{"formula": "interstitial H near the interface of pseudomorphic Ge on Si(001)", "case": "6.8 Å into the Si from interface 1, bonded to 2 Si at charge +1, bonded to 1 Si at charge -1", "xc": "HSE06", "remark": "one site in one model", "total spin magnetisation in charge state -1 [μB]": 0.00, "nearest-neighbour distance of the H atom (H–Si), q = -1 [Å]": 1.716, "IAO charge on the hydrogen atom (q = -1) [e]": -0.24}
{"formula": "H diffusion along the coincidence interface of Cu(111) with O-terminated α-quartz SiO2(0001)", "case": "matched at 4:1 surface cells, rotated by 0°, SiO2 strained by 2.8% and 2.8%", "xc": "r2SCAN", "remark": "this method missed its lab check; an idealized interface", "segregation energy relative to the most stable site in bulk Cu (negative = favourable) [eV]": -1.07}
{"formula": "theta-Al2O3", "sg": "C2/m", "case": "Si on Al's site next to Si on Al's site, charge -1, spin 1/2, on the Al site with 4 O at a mean 1.77 Å and the Al site with 6 O at a mean 1.93 Å, about Cs symmetry, nucleus: Si with 3 O at 1.67 to 1.70 Å and 1 Si at 2.23 Å, part of the defect and with the most spin", "xc": "DD-PBE0 on HSE06 geometries", "remark": "this charge is never the stable one; the isotropic part lacks core polarization", "isotropic HFCC of ²⁹Si [MHz]": -80.3, "anisotropic ²⁹Si hyperfine constant b (A∥ = a + 2b) [MHz]": -18.6}
{"formula": "Hf₀.₅Zr₀.₅O₂:(Ba,Ta) in the polar Pca2₁ phase, on 3.12% and 6.25% of cation sites respectively", "case": "fully relaxed (zero stress), one Zr₁₅Hf₁₄Ta₂BaO₆₄ SQS realization, single ferroelectric domain, Voigt axes 1 ∥ long lattice vector and 3 ∥ P counted from fluorite", "xc": "r2SCAN", "remark": "not checked against measurements", "piezoelectric tensor component e33 [C/m2]": -1.46, "piezoelectric tensor component e31 [C/m2]": -2.26, "piezoelectric tensor component e32 [C/m2]": -1.73, "piezoelectric tensor component e15 [C/m2]": -0.28, "piezoelectric tensor component e24 [C/m2]": 0.80}
{"formula": "bixbyite diindium trioxide", "case": "zinc–aluminum defect pair (ZnIn–AlIn), charge 0, spin 1/2, on the In site with 6 O at a mean 2.18 Å and the In site with 6 O at a mean 2.19 Å, about C1 symmetry, nucleus: Zn with 4 O at 2.01 to 2.14 Å, part of the defect, 2.65 Å from the atom with the most spin", "xc": "HSE06", "remark": "a lower, rearranged state exists; the isotropic part lacks core polarization", "principal component of A(⁶⁷Zn) with the smallest absolute value [MHz]": -14.6, "intermediate-magnitude principal value of the ⁶⁷Zn hyperfine tensor [MHz]": -17.4, "zinc-67 hyperfine interaction along the principal axis of strongest coupling [MHz]": -18.0}
{"formula": "ruthenium monoaluminide", "sg": "Pm3̄m, No. 221", "case": "randomly distributed substitutional Mg on Ru sites, 2.8 defects per 100 lattice sites, i.e. 6% of the Ru sublattice", "xc": "PBEsol", "atomic RMSD from ideal lattice sites [Å]": 0.09, "ε_max, largest principal strain against the volume-matched perfect crystal, in any cell, ±2 pp [%]": 0.3}
{"formula": "Pca2₁ HfO₂:N (3.12% anion-site substitution, 1.56% of O sites vacant for charge compensation)", "case": "(001) film at -2% biaxial strain, Hf32O61N2 cell, lowest unconstrained path found for polarization reversal in 32 formula units", "xc": "HSE06 on r2SCAN+rVV10 geometries", "computed band gap (at the transition state) [eV]": 4.55}
{"formula": "amorphous ternary oxide containing gallium and zinc in a mole ratio of 1 to 5", "case": "O atom (bonded to 1 Ga and 2 Zn; 2.64 Å from the defect) at an O vacancy holding two H (charge 0; as two H on metals; the missing O was bonded to 1 Ga and 3 Zn; nearest metals Zn at 1.6 Å, Ga at 2.0 Å, Zn at 2.2 Å, Zn at 2.3 Å and Ga at 3.3 Å)", "xc": "LAK on r2SCAN geometries", "remark": "such values missed their lab check; a learned potential made the glass", "¹⁷O quadrupolar coupling constant C_Q [MHz]": 5.26}